First-principles data

Task: estimate the r2SCAN+rVV10 result for an m-ZrO2 (010) slab in vacuum (P21/c, 8 cation layers) (adsorbate-free) (remark: not checked against measurements).
Answer: surface energy σ (mean of both faces) 1.62 J/m², total energy relative to the bulk m-phase (P21/c) 339.2 meV per cation and magnitude of the vacuum-level offset between the two faces 0.00 eV